Compound	Symmetry	Case	Theory	Remark	Result
α-quartz silicon dioxide	P3₂21	oxygen–silicon divacancy (V_O–V_Si), total spin moment of 1 μB in the -1 charge state and 0 μB in the -2 charge state	DD-r2SCAN	it has rearranged away from the named sites; such values missed their lab check	emission width at 0 K (electron capture at charge -1) 0.67 eV
amorphous In-Ga-Zn oxide (In:Ga:Zn = 2:2:1)	-	O atom (bonded to 2 In and 1 Zn; 3.54 Å from the defect) at interstitial H (charge +1; as a hydroxyl; nearest metals Ga at 2.5 Å, Zn at 2.6 Å, In at 2.8 Å, In at 2.8 Å and In at 3.0 Å)	DFT (r2SCAN)	such values missed their lab check; a learned potential made the glass	quadrupole coupling C_Q of ¹⁷O 4.80 MHz; field-gradient asymmetry η 0.78